bare Cu(111) versus methylated amorphous SiO2 (a model of SiOCH), with 2.8 Si-CH3 and 1.4 OH per nm², initial uptake of RuO4 after the inhibitor butanoic acid (100 Pa; a layer with a one-molecule gap in each cell wherever it stays, which leaves SiOCH with none), precursor at 10 Pa
functional: transition-state theory on r2SCAN+rVV10 (no better than guessing on published processes)
remark: this method missed its lab check on sticking probabilities; first steps on ideal surfaces, not a film's selectivity; one patch of a glass that a learned potential made; the slab may have a lower form; this approach missed its lab check on selectivity; uptake on Cu(111) is rough; uptake on SiOCH may be too low
log10 of the uptake rate on Cu(111) over that on SiOCH (150 °C): 13.2
log10 of the uptake rate on Cu(111) over that on SiOCH (250 °C): 11.5
log10 of the uptake rate on Cu(111) over that on SiOCH (350 °C): 10.2